DFT results

r²SCAN+rVV10 predicts that a neutral vacancy on the hafnium sublattice in AlPtFeHf (F4̄3m, no. 216) (supercell size: 32 atoms, reference: pure elements) has an energy of formation of 2.2 eV.